Simulation summary

formula; symmetry; case; method; remark; substitutional energy [eV]
L12 NbRu3; Pm-3m; Ag substituting for Ru, 1 in 24; HSE06; -; 0.97
InN; F-43m; W substituting for In, 1 in 27; r²SCAN; -; 0.57
CaMg8Y3; P3m1; La substitutional on Y (next to 3 Ca, 12 Mg and 1 Y), 1 in 9; optB88-vdW; doubtful: it includes the strain energy of another functional's geometry; -0.10
Ag3Al3Cu; I4mm; Co substitutional on Ag (next to 4 Ag, 5 Al and 4 Cu), 1 in 15; HSE06; -; 0.16